Calculations on CsSrBiBr6(11-20) surface (P312, trigonal) (7.6 Å film) with HSE (remark: doubtful: it includes the strain energy of another functional's geometry) yield a surface energy of 0.13 J/m².
Calculations on a neutral Te vacancy (site 1 of 4) in MgBeCd2Te4 (Cm, monoclinic) (48-atom cell) with HSE yield a computed widest gap near the Fermi level of 2.286 eV and a computed gap between filled and empty levels of 2.286 eV.